[r2SCAN molecular dynamics] clean Ge(100)-p(2×2) buckled-dimer surface after addition of 6.3 HF per nm², recoil ejection of HF from the surface, kick along the outward normal to the group HF as a whole, which has no covalent bonds to the surface and whose F is outermost, 1.28 nm² cell at 0 K, one trajectory after a recoil of 1.415 eV (remark: may be off, as the trajectory didn't conserve energy well): force on the HF group directed back towards the surface at 136.3 fs = 0.11 eV/Å, force on the HF group directed back towards the surface at 163.3 fs = 0.09 eV/Å, force on the HF group directed back towards the surface at 191.8 fs = 0.05 eV/Å